crystal; space group; case; theory; result
Cs₂PdTe₂; C2/m, No. 12; -; r2SCAN; "lattice constant a 12.03 Å; lattice constant b 8.437 Å; lattice constant c 4.095 Å; density 5.327 g/cm³; mean distance to the nearest neighbour 3.147 Å; mean distance from Pd to its 4 nearest neighbours 2.677 Å"
ScIrGa; Pnma; Zn substituting for Ga, 1 in 8; r2SCAN; "lattice constant a 6.389 Å; lattice constant b 4.234 Å; lattice constant c 7.518 Å; mean distance from the doped site to its 4 nearest neighbours 2.572 Å; change in volume per atom -0.060 %"
MgSc₂SnO₆; R3, No. 146; Cu-for-Mg substitution, 1 in every 4 substituted; r2SCAN; "lattice constant a 5.294 Å; lattice constant c 14.22 Å; mean distance from the doped site to its 6 nearest neighbours 2.141 Å; change in volume per atom 0.078 %"
Ga₃AlP₂As₂; Pm, No. 6; C-for-P substitution (next to 4 Ga), 1 in every 8 substituted; r2SCAN; "lattice constant a 5.501 Å; lattice constant b 3.886 Å; lattice constant c 7.804 Å; mean distance from the doped site to its 4 nearest neighbours 2.025 Å; change in volume per atom -3.038 %"
WMoSe₄; R3m, No. 160; -; r²SCAN+rVV10; "lattice constant a 3.305 Å; lattice constant c 39.34 Å"
Ta₃Mo₄Cr; P4/mmm, No. 123; -; r2SCAN; "lattice constant a 3.168 Å; lattice constant c 12.69 Å; density 12.75 g/cm³; mean distance to the nearest neighbour 2.725 Å; shortest distance between two atoms 2.669 Å"
ZrTiPd2Cu2Al2; P-4m2; V substituting for Ti, 1 in 4; r2SCAN; "lattice constant a 4.359 Å; lattice constant c 6.293 Å; mean distance from the doped site to its 8 nearest neighbours 2.579 Å; change in volume per atom -0.547 %"
Mg₄PtCu; I422, No. 97; -; r2SCAN; "lattice constant a 6.404 Å; lattice constant c 5.310 Å; density 5.427 g/cm³; mean distance to the nearest neighbour 2.698 Å; shortest distance between two atoms 2.655 Å"
Ni₂SiO₄ spinel; -; H-for-O substitution, 3.12% H substitution; HSE06; "lattice constant a 8.060 Å; mean distance from the doped site to its nearest neighbour 1.474 Å; change in volume per atom 0.446 %"
Mg₂HfIn; P4/mmm, No. 123; Zr-for-Hf substitution, 1 in every 8 substituted; r2SCAN; "lattice constant a 4.325 Å; lattice constant c 4.508 Å; mean distance from the doped site to its 12 nearest neighbours 3.108 Å; change in volume per atom 0.229 %"
BaGe₇P₁₂; R3̄, No. 148; Al-for-Ge substitution (6-fold site), 1 in every 14 substituted; r2SCAN; "lattice constant a 12.73 Å; lattice constant c 9.329 Å; mean distance from the doped site to its 6 nearest neighbours 2.546 Å; change in volume per atom -0.031 %"
Ba₆IrO₂; C2/m, No. 12; La-for-Ba substitution (next to 3 O), 1 in every 18 substituted; r2SCAN; "lattice constant a 14.82 Å; lattice constant b 4.415 Å; lattice constant c 12.29 Å; mean distance from the doped site to its 3 nearest neighbours 2.252 Å; change in volume per atom -1.966 %"
n = 2 Ruddlesden–Popper Sr₃Ti₂O₇; -; Si-for-Ti substitution, 1 in every 8 substituted; r2SCAN; "lattice constant a 3.875 Å; lattice constant c 20.26 Å; mean distance from the doped site to its 6 nearest neighbours 1.840 Å; change in volume per atom -1.798 %"
NbVMnSe₄; P1, No. 1; -; PBEsol; "lattice constant a 6.792 Å; lattice constant b 6.908 Å; lattice constant c 7.057 Å"
NiAl₂; -; (100)-oriented film, ~8 Å slab cut parallel to the {100} planes of the tetragonal parent structure; PBEsol; "lattice constant a 3.181 Å; lattice constant b 7.974 Å; mean distance to the nearest neighbour 2.486 Å; height between the outermost atoms 6.258 Å"
InGa₅As₄Sb₂; P3m1, No. 156; Ge-for-Ga substitution (site 5 of 5), 1 in every 15 substituted; r2SCAN; "lattice constant a 4.185 Å; lattice constant c 20.52 Å; mean distance from the doped site to its 4 nearest neighbours 2.602 Å; change in volume per atom 0.724 %"